{"formula": "pretulite (scandium phosphate)", "case": "(110) facet, 9.3-Å-thick slab", "xc": "PBEsol", "⟨dNN⟩ [Å]": 1.644, "slab thickness between the outermost nuclei [Å]": 8.795, "closest atom–atom distance [Å]": 1.540}
{"formula": "As2 In3 P1(11-20) surface", "sg": "P3m1", "case": "8.6-Å-thick slab", "xc": "PBE", "⟨dNN⟩ [Å]": 2.604, "slab thickness between the outermost nuclei [Å]": 7.146, "closest atom–atom distance [Å]": 2.544}